an O vacancy holding one H in amorphous InGaZnO4 of low density (5.53 g/cm³), mean over sites by HISS (remark: a learned potential made the glass; not checked against measurements) -> E_a,min of a single metal-to-metal H hop, q = +1 1.63 eV, lowest activation energy for one-step transfer of H from metal to oxygen forming OH, charge +1 1.40 eV
V_O filled by two H in amorphous Ga-Zn-O, Ga:Zn = 2:1, mean over 3 sites with 2 Ga + 1 Zn around the site by HSE06 (remark: a learned potential made the glass; not checked against measurements) -> E_a,min of a single metal-to-metal H hop, q = 0 0.78 eV, lowest one-step barrier height ΔE‡ from a pair of M–H species to M–H plus hydroxyl (q = 0) 1.83 eV
oxygen vacancy in amorphous indium–zinc oxide (In:Zn atomic ratio 2:1), mean over 6 sites with 3 In + 1 Zn around the O site by HSE06 (remark: a learned potential made the glass; not checked against measurements) -> E_m,min for one vacancy hop, q = +2 0.61 eV
interstitial H in amorphous In-Ga-Zn oxide (In:Ga:Zn = 4:1:1), mean over sites by DD-PBE0 (remark: a learned potential made the glass; not checked against measurements; only 5 of 28 sites gave a value; in r2SCAN it would probably ionise first at most sites; a larger cell would probably lower r2SCAN's barrier at most sites) -> lowest activation energy for one-step transfer of H from metal to oxygen forming OH, charge -1 1.24 eV
interstitial H2 molecule in a-InZnO with In:Zn = 1:3, mean over sites beside voids by HISS (remark: a learned potential made the glass; not checked against measurements) -> smallest single-jump activation barrier for converting H2 into one metal-coordinated H and one OH (q = 0) 0.43 eV, smallest site-to-site hopping barrier of H2 (one hop, charge 0) 0.90 eV
a-In-Zn-O (In:Zn = 5:1) containing an H_i defect, mean over 4 sites with 1 In + 1 Zn around the site by HSE06 (remark: a learned potential made the glass; not checked against measurements; in r2SCAN it would probably ionise first at some sites; a larger cell would probably lower r2SCAN's barrier at some sites) -> E_a,min of a single metal-to-metal H hop, q = -1 0.63 eV